Crystal, Space group, Case, Functional, Remark, Result
monoclinic NaMgBO3, "C2/c, monoclinic", -0.5% [100] uniaxial strain, GLLB-SC, doubtful, harmonic mean of the directional hole effective masses 1.849 mₑ
monoclinic gallium aluminum oxide (Ga3AlO6), "Cm, monoclinic", +2.4% [100] uniaxial strain, GGA-PBEsol, -, a 12.44 Å; b lattice parameter 2.987 Å; c-axis length 5.729 Å; crystallographic density Dx 5.339 g/cc; mean nearest-neighbour distance 1.861 Å; shortest Ga–neighbor distance in the first coordination shell 1.834 Å
orthorhombic magnesium tin oxide (MgSn3O4), "Amm2, orthorhombic", at the lattice parameters of MgCd3O4, r2SCAN meta-GGA, -, mean nearest-neighbour distance 2.141 Å; average of the 4 shortest interatomic distances from the Sn site 2.269 Å
cubic IrAl3 intermetallic, "Pm-3m, cubic", -, PET-MAD-S 1.6 (machine-learned potential), -, B0 146 GPa
orthorhombic strontium zirconium tin oxide (Sr2ZrSnO6), "Pmm2, orthorhombic", -, WC, doubtful: it includes the strain energy of another functional's geometry, E_form -2.9 eV per atom
Zn2Sn2C3, R3m, -, SevenNet-l3i5 (machine-learned potential), -, min. optical phonon freq. at Γ (imag. as negative) -35.59 cm⁻¹
rhombohedral MgGeN2, "R3m, rhombohedral", -0.8% biaxial strain parallel to (0001), MACE-MPA-0+D3(BJ) (machine-learned potential), without LO-TO splitting, highest optical phonon frequency at Γ 811 cm⁻¹
Hf2TiNiSi4, Pm, +1.8% shear strain between [100] and [010], r2SCAN meta-GGA, -, mean nearest-neighbour distance 2.425 Å; shortest Ni–neighbor distance in the first coordination shell 2.233 Å; longest center-to-vertex distance in the Ni coordination polyhedron 2.283 Å
tetragonal barium titanium tantalum oxide (Ba2TiTaO6), "P4/mmm, tetragonal", -, GGA-PBE, -, volume per atom 14 A^3/atom
trigonal TaWS2Se2, "P3m1, trigonal", +1.2% [1-100] uniaxial strain, PBE+D3(BJ), -, volume per atom 19 A^3/atom
monoclinic Ta3W2Ru5 intermetallic, "P2/m, monoclinic", -1% biaxial strain parallel to (001), GGA-PBE, -, a 6.898 Å; b lattice parameter 2.971 Å; c-axis length 7.630 Å; crystallographic density Dx 15.18 g/cc; mean nearest-neighbour distance 2.639 Å; shortest Ru–neighbor distance in the first coordination shell 2.625 Å
tetragonal barium zirconium titanium oxide (Ba2ZrTiO6), "P4mm, tetragonal", +1% [100] uniaxial strain, DFT-LDA, without LO-TO splitting, highest optical phonon frequency at Γ 765 cm⁻¹
tetragonal Mn3Sn intermetallic, "I4/mmm, tetragonal", -, GGA-PBEsol, -, net magnetic moment μ 0.2 μB per atom
orthorhombic Cd6S3SeTe2, "Pmm2, orthorhombic", -, DFT-LDA, -, CBM effective mass 0.05 mₑ
orthorhombic gallium aluminum arsenide (Ga3AlAs4), "Amm2, orthorhombic", under 4 GPa, GGA-PBE, -, longest center-to-vertex distance in the Al coordination polyhedron 2.439 Å; relative volume change -5.349 %
InGe, I-4m2, -, DFT-LDA, -, volume per atom 22 A^3/atom